Calculations on NaPoSe$_{2}$ (110) (space group I4$_{1}$/amd) (thickness t = 8.4 Å) with DFT (r2SCAN) yield an ionisation energy of 4.57 eV.
With HISS, we obtain for the (001) face of tolovkite (IrSbS) (space group P2$_{1}$3) (thickness t = 9.0 Å) an ionisation energy of 5.50 eV.